Simulation summary

Task: estimate the r²SCAN+U result for tetragonal Cs2FeNiO4 [I-4].
Answer: ρ 5.07 g/cm³

Q: What does r2SCAN give for orthorhombic Cu2MgS4Si [Pmn21]?
A: The shear modulus is 31 GPa and the E is 83 GPa.